Simulation summary

Compound; System; Method; Remark; ¹¹⁵In Fermi contact hyperfine coupling [MHz]; Principal value of A(¹¹⁵In) with the smallest magnitude [MHz]; Principal hyperfine parameter A_ii of ¹¹⁵In (second largest in magnitude) [MHz]; Largest-magnitude principal value of the ¹¹⁵In hyperfine tensor [MHz]
amorphous InGaZnO4 of low density (5.24 g/cm³); "In atom (neighbours O at 2.05, 2.09, 2.13, 2.16 and 2.27 Å; nearest metal Ga at 2.88 Å; 3.35 Å from the defect) at an O vacancy holding two H (charge +1; as two H on metals; the missing O was bonded to 2 Ga and 2 Zn; nearest metals Ga at 1.8 Å, Zn at 2.1 Å, Ga at 2.7 Å, Zn at 3.0 Å and Zn at 3.6 Å)"; DFT-r2SCAN; "a learned potential made the glass; the structure isn't a minimum in HSE06; this method's Ga and In couplings were 30 to 70% too small in two measured radicals; the isotropic part lacks core polarization; this form is never the stable one in HSE06"; -35.1; -33.9; -34.6; -36.8
amorphous In-Ga mixed oxide with a molar In-to-Ga ratio of 1:5; "In atom (neighbours O at 2.06, 2.12, 2.16, 2.17, 2.27 and 2.36 Å; nearest metal Ga at 3.06 Å; 4.3 Å from the defect) at an O vacancy holding one H (charge 0; as H on metal; the missing O was bonded to 1 In and 2 Ga; nearest metals Ga at 1.8 Å, In at 2.1 Å, Ga at 2.7 Å, Ga at 3.5 Å and Ga at 3.6 Å)"; HSE06 on r2SCAN geometries; "not checked against measurements; a learned potential made the glass; it may ionize in a larger cell; this method's Ga and In couplings were 30 to 70% too small in two measured radicals; the isotropic part lacks core polarization; this form is never the stable one in HSE06"; 146; 145; 145; 149
amorphous InGaZnO_x (In/Ga/Zn molar ratio 3/1/1); "In atom (neighbours O at 2.11, 2.13, 2.14, 2.17 and 2.30 Å; nearest metal In at 3.19 Å; 4.36 Å from the defect) at an O vacancy (charge +1; the missing O was bonded to 2 In and 1 Ga; nearest metals In at 1.7 Å, Ga at 2.0 Å, In at 2.3 Å, In at 3.0 Å and In at 3.4 Å)"; LAK on r2SCAN geometries; "not checked against measurements; a learned potential made the glass; it may ionize in a larger cell; the isotropic part lacks core polarization; this form is never the stable one in HSE06"; 87.0; 84.0; 85.0; 91.0
amorphous InGaZnO_x (In/Ga/Zn molar ratio 2/1/2); "In atom (neighbours O at 2.08, 2.09, 2.10 and 2.10 Å; nearest metal Zn at 3.19 Å; 4.7 Å from the defect) at an O vacancy (charge +1; the missing O was bonded to 1 In, 1 Ga and 1 Zn; nearest metals Ga at 1.7 Å, Zn at 2.0 Å, In at 2.1 Å, In at 3.3 Å and Zn at 3.4 Å)"; HSE06 on r2SCAN geometries; "not checked against measurements; a learned potential made the glass; the structure isn't a minimum in HSE06; this method's Ga and In couplings were 30 to 70% too small in two measured radicals; the isotropic part lacks core polarization; this form is never the stable one in HSE06"; 45.1; 43.1; 43.3; 49.0
amorphous In-Ga mixed oxide with a molar In-to-Ga ratio of 1:1; "In atom (neighbours O at 2.11, 2.12, 2.24, 2.25, 2.25, 2.41 and 2.52 Å; nearest metal Ga at 3.01 Å; 4.79 Å from the defect) at an O vacancy (charge +1; the missing O was bonded to 3 In and 1 Ga; nearest metals In at 2.1 Å, In at 2.2 Å, In at 2.5 Å, Ga at 3.2 Å and Ga at 3.2 Å)"; DFT-r2SCAN; "not checked against measurements; a learned potential made the glass; this method's Ga and In couplings were 30 to 70% too small in two measured radicals; the isotropic part lacks core polarization; this form is never the stable one in HSE06"; 152; 149; 150; 157
amorphous InGaZnO_x (In/Ga/Zn molar ratio 4/1/1); "In atom (neighbours O at 2.05, 2.12, 2.14 and 2.32 Å; nearest metal Zn at 3.21 Å; 1.99 Å from the defect) with the most spin in its sphere at an O vacancy (charge +1; the missing O was bonded to 3 In and 1 Zn; nearest metals In at 2.0 Å, In at 2.3 Å, Zn at 2.4 Å, In at 2.4 Å and Zn at 3.2 Å)"; LAK on r2SCAN geometries; "not checked against measurements; a learned potential made the glass; it may ionize in a larger cell; the isotropic part lacks core polarization; this form is never the stable one in HSE06"; 2780; 2696; 2699; 2945
amorphous In-Zn mixed oxide with a molar In-to-Zn ratio of 1:5; "In atom (neighbours O at 2.13, 2.13, 2.14 and 2.24 Å; nearest metal Zn at 2.81 Å; 2.28 Å from the defect) with the most spin in its sphere at an O vacancy holding one H (charge 0; as H on metal; the missing O was bonded to 2 In and 1 Zn; nearest metals In at 2.3 Å, Zn at 2.5 Å, Zn at 2.6 Å, In at 2.7 Å and In at 2.8 Å)"; DFT-r2SCAN; "not checked against measurements; a learned potential made the glass; the structure isn't a minimum in HSE06; this method's Ga and In couplings were 30 to 70% too small in two measured radicals; the isotropic part lacks core polarization; this form is never the stable one in HSE06"; 2365; 2271; 2273; 2550
amorphous In-Zn mixed oxide with a molar In-to-Zn ratio of 1:1; "In atom (neighbours O at 2.12, 2.12, 2.21 and 2.24 Å; nearest metal In at 3.13 Å; 2.05 Å from the defect) at an O vacancy (charge +1; the missing O was bonded to 3 In; nearest metals In at 1.9 Å, In at 2.1 Å, In at 2.7 Å, Zn at 3.0 Å and Zn at 3.3 Å)"; LAK on r2SCAN geometries; "not checked against measurements; a learned potential made the glass; the isotropic part lacks core polarization; this form is never the stable one in HSE06"; 1221; 1154; 1157; 1352
amorphous InGaZnO_x (In/Ga/Zn molar ratio 3/2/1); "In atom (neighbours O at 2.08, 2.13, 2.21, 2.21 and 2.27 Å; nearest metal Zn at 3.30 Å; 5.21 Å from the defect) at an O vacancy holding two H (charge +1; as H2; the missing O was bonded to 2 In, 1 Ga and 1 Zn; nearest metals Ga at 2.0 Å, Zn at 2.6 Å, In at 2.8 Å, In at 3.1 Å and In at 3.6 Å)"; HSE06 on r2SCAN geometries; "not checked against measurements; a learned potential made the glass; it may ionize in a larger cell; this method's Ga and In couplings were 30 to 70% too small in two measured radicals; the isotropic part lacks core polarization; this form is never the stable one in HSE06"; 402; 395; 395; 414
amorphous InGaZnO_x (In/Ga/Zn molar ratio 2/1/1); "In atom (neighbours O at 2.07, 2.09, 2.15, 2.25, 2.40 and 2.47 Å; nearest metal Zn at 3.03 Å; 4.48 Å from the defect) at an O vacancy (charge +1; the missing O was bonded to 3 In and 1 Zn; nearest metals In at 1.4 Å, In at 2.5 Å, In at 2.6 Å, Zn at 2.6 Å and Zn at 3.6 Å)"; LAK on r2SCAN geometries; "not checked against measurements; a learned potential made the glass; it may ionize in a larger cell; the isotropic part lacks core polarization; this form is never the stable one in HSE06"; 151; 147; 147; 159
amorphous InGaZnO_x (In/Ga/Zn molar ratio 2/1/3); "In atom (neighbours O at 2.10, 2.13, 2.19, 2.20, 2.27 and 2.37 Å; nearest metal In at 3.06 Å; 5.25 Å from the defect) at an O vacancy (charge +1; the missing O was bonded to 2 In and 1 Zn; nearest metals In at 2.1 Å, In at 2.3 Å, Zn at 2.3 Å, In at 3.0 Å and In at 3.2 Å)"; LAK on r2SCAN geometries; "not checked against measurements; a learned potential made the glass; the isotropic part lacks core polarization; this form is never the stable one in HSE06"; 81.0; 77.0; 77.0; 88.0
amorphous InGaZnO_x (In/Ga/Zn molar ratio 1/3/2); "In atom (neighbours O at 2.05, 2.11, 2.13 and 2.29 Å; nearest metal Ga at 2.90 Å; 4.99 Å from the defect) with the most spin in its sphere at an O vacancy (charge +1; the missing O was bonded to 2 Ga and 1 Zn; nearest metals Zn at 2.0 Å, Ga at 2.3 Å, Ga at 2.4 Å, Ga at 3.0 Å and In at 3.4 Å)"; LAK on r2SCAN geometries; "not checked against measurements; a learned potential made the glass; the isotropic part lacks core polarization; this form is never the stable one in HSE06"; 2437; 2375; 2381; 2555